Simulation summary

Calculations on the band of the symmetric Si-H stretch of SiH3 bonded to Si (one mode per cell) at the reacting site after the step Si2H6(g) → Si2H5* + H* (at the two atoms of one dimer (bare Si and bare Si)) on otherwise hydrogen-saturated 2×1 silicon (001) surface (cell covering 2.4 square nanometres) with DFT (PBEsol) (remark: not checked against measurements; the product may have lower forms) yield an IR band intensity per simulation cell (electric field along the surface normal) of 0.8 km/mol.